formula & system & method & remark & result \\
\hline
the reaction NH2* → NH* + H* on Mo(321) precovered with 14.4 NH per nm² & 1.11 nm² cell & harmonic transition-state theory on optB88-vdW//rev-vdW-DF2 & the same calculation in rev-vdW-DF2 missed its lab check on clean surfaces' barriers; the barrier may be too high, as the path starts above the reactants' lowest state; the layer rearranges into a higher form than its reference, and a lower one may exist; the search may have missed a lower arrangement of the layer & log10 of the forward rate constant in s⁻¹ at 200 °C -4.6; log10 of the forward rate constant in s⁻¹ at 300 °C -1.5; log10 of the forward rate constant in s⁻¹ at 400 °C 0.6; log10 of the reverse rate constant in s⁻¹ at 300 °C, per site at unit coverages -1.6 \\
sapphire (Al₂O₃) & interstitial C (Cᵢ), ground-state structure at each charge state q & HSE06 & a doubtful state; not checked against measurements & algebraically smallest eigenvalue of P_ij, the elastic dipole tensor, in the -2 charge state with E_F at the valence-band edge (positive if the crystal expands) 3.4 eV; elastic dipole P_mid (intermediate eigenvalue, positive for outward expansion of the crystal), charge -2, E_F = VBM 33.1 eV; largest eigenvalue of the defect force-dipole tensor at charge -2, with the Fermi level at the valence band edge (positive when the defect expands the lattice) 38.2 eV \\
Zr transport along the coincidence interface of Mo(110) with TiN(111), Ti-terminated & commensurate 14:13 interface supercell, rotated 0.8°, TiN strained 0.2%/-2.7% & RPBE & the same calculation in r2SCAN missed its lab check; an idealized interface & energy penalty for substitutional occupancy by Zr relative to its most stable state there 0.00 eV; energy of the Zr_Mo–V_Mo pair relative to the most stable Zr state there 2.18 eV \\
fluorinated wurtzite ZnO(10-10), with 11.9 F per nm² & ligand transfer F* + B(OCH3)3 → OCH3* + BF(OCH3)2, which hands OCH3 to a top Zn atom (originally bonded to 4 F and 1 O), 1.34 nm² cell & RPBE//r²SCAN+rVV10 & r2SCAN+rVV10 missed its lab check on barriers; a higher saddle may lie on the way; a lower path may exist; the surface is metastable, as it has a lower form & energy barrier from the adsorbed state 0.75 eV; overall barrier height with desorption, max(E_j − E_i) for state j after state i 1.38 eV \\